Relaxed structures from a DFT study of Pt on Si's site in SiC (P63mc); 4H polytype, on the hexagonal site of Si

They can include metastable forms, forms that only their symmetry keeps from distorting, and reference structures, such as a clean host or a free molecule. Many lattices were held, and may come from another functional. Learned potentials proposed many of the starting structures, and made any amorphous part.

A supercell with the defect (80 C, 1 Pt and 79 Si atoms, charge -2), relaxed in HSE06:
160
Lattice="-6.1558 10.6622 0 7.6948 -2.6655 -10.0772 -12.3116 -5.3311 0" pbc="T T T"
Si -1.543 2.656 -10.052
Si -3.078 5.287 -10.075
Si -4.621 2.652 -10.045
C -6.157 -5.332 -8.192
C -3.076 -5.331 -8.192
C -7.696 -2.667 -8.193
C -4.616 -2.661 -8.197
C -1.532 -2.665 -8.196
C 1.543 -2.673 -8.192
C 4.616 -2.673 -8.195
C -9.237 0.001 -8.186
C -6.169 0 -8.197
C -3.071 0.004 -8.198
C 0.008 -0.005 -8.185
C 3.077 -0.004 -8.194
C -10.776 2.668 -8.186
C -7.704 2.66 -8.189
C -1.512 2.651 -8.15
C 1.546 2.662 -8.182
C -6.15 5.33 -8.195
C -3.075 5.335 -8.168
C 0.001 5.33 -8.186
C -4.646 2.646 -8.146
Si -6.157 -3.554 -7.56
Si -3.073 -3.551 -7.564
Si 0.003 -3.56 -7.561
Si -7.697 -0.891 -7.558
Si -4.619 -0.873 -7.577
Si -1.539 -0.889 -7.561
Si 1.54 -0.898 -7.559
Si 4.613 -0.897 -7.563
Si -9.239 1.78 -7.552
Si -3.078 1.779 -7.554
Si 3.081 1.772 -7.557
Si -7.688 4.438 -7.563
Si -4.616 4.433 -7.555
Si -1.537 4.435 -7.554
Si 1.537 4.44 -7.556
Si -3.077 7.101 -7.552
Si -0.002 7.108 -7.556
Si -4.617 -6.215 -7.548
Si -6.171 1.77 -7.54
Si 0.01 1.768 -7.54
C -7.709 -6.224 -5.684
C -9.236 -3.556 -5.663
C -6.163 -3.545 -5.678
C -3.07 -3.544 -5.687
C -10.775 -0.888 -5.659
C -7.703 -0.887 -5.663
C -4.625 -0.86 -5.711
C -1.543 -0.887 -5.665
C 1.533 -0.893 -5.664
C -12.314 1.783 -5.659
C -9.242 1.784 -5.657
C -6.171 1.774 -5.65
C -3.076 1.78 -5.657
C -7.684 4.436 -5.688
C -4.615 4.441 -5.658
C -1.534 4.444 -5.655
C -10.774 4.454 -5.659
C -6.156 7.106 -5.665
C -3.079 7.108 -5.657
C 0.007 1.772 -5.647
Si -4.612 -2.649 -5.069
Si -6.161 -5.316 -5.02
Si -10.769 -2.665 -5.032
Si -7.692 -2.666 -5.037
Si -1.543 -2.667 -5.04
Si -12.31 0.008 -5.035
Si -9.235 0.008 -5.036
Si -6.155 -0.002 -5.04
Si -3.088 0 -5.042
Si -0.004 -0.004 -5.034
Si 3.076 -0.003 -5.035
Si -13.854 2.674 -5.033
Si -10.776 2.686 -5.028
Si -7.699 2.676 -5.032
Si -4.622 2.663 -5.04
Si -1.537 2.666 -5.037
Si -6.157 5.328 -5.034
Si -3.076 5.33 -5.038
Si -9.224 5.35 -5.032
Si -4.619 7.994 -5.037
C -4.594 -2.476 -3.28
C -7.705 -2.661 -3.152
C -3.066 0.026 -3.151
C -12.496 5.255 -3.194
C -9.052 5.28 -3.221
C -7.679 8.004 -3.155
C -9.277 -5.322 -3.147
C -10.775 -2.657 -3.144
C -12.303 0.011 -3.147
C -9.237 0.01 -3.147
C -6.165 0.01 -3.15
C -0.012 0.004 -3.146
C -13.864 2.648 -3.147
C -10.776 2.686 -3.142
C -7.689 2.66 -3.144
C -4.614 2.664 -3.148
C -1.531 2.677 -3.146
C -6.113 5.335 -3.144
C -3.065 5.325 -3.148
C -4.615 7.998 -3.148
Si -10.79 -4.438 -2.52
Si -7.713 -4.446 -2.513
Si -12.307 -1.764 -2.52
Si -9.228 -1.769 -2.521
Si -6.137 -1.792 -2.54
Si -3.078 -1.779 -2.544
Si -13.85 0.889 -2.523
Si -10.768 0.912 -2.521
Si -7.689 0.895 -2.523
Si -4.617 0.883 -2.527
Si -1.544 0.899 -2.523
Si -15.39 3.562 -2.525
Si -12.327 3.577 -2.51
Si -9.226 3.59 -2.517
Si -6.152 3.56 -2.523
Si -3.076 3.552 -2.523
Si -7.674 6.223 -2.522
Si -4.598 6.221 -2.521
Pt -10.777 6.257 -2.511
Si -6.158 8.888 -2.521
C -10.78 -4.441 -0.622
C -12.31 -1.775 -0.624
C -9.23 -1.777 -0.624
C -6.146 -1.792 -0.634
C -13.851 0.885 -0.625
C -10.768 0.893 -0.625
C -7.687 0.883 -0.624
C -4.615 0.881 -0.627
C -1.542 0.886 -0.624
C -12.322 3.546 -0.614
C -15.395 3.554 -0.627
C -9.221 3.551 -0.619
C -6.149 3.552 -0.623
C -3.076 3.551 -0.625
C -13.86 6.212 -0.614
C -7.687 6.214 -0.618
C -4.61 6.22 -0.621
C -9.237 8.871 -0.636
C -6.157 8.885 -0.621
C -10.784 6.165 -0.4
Si -10.771 -2.665 -0.002
Si -7.684 -2.675 -0.01
Si -12.308 0.004 -0.005
Si -9.229 0.001 -0.007
Si -6.151 -0.02 -0.011
Si -3.082 -0.02 -0.011
Si -0.005 -0.001 0
Si -13.856 2.666 -0.007
Si -10.769 2.678 -0.009
Si -7.692 2.661 -0.004
Si -4.617 2.657 -0.006
Si -1.539 2.662 -0.002
Si -15.392 5.33 -0.001
Si -6.156 5.329 -0.001
Si -3.076 5.329 -0.004
Si -7.703 7.987 -0.008
Si -4.619 7.997 -0.002
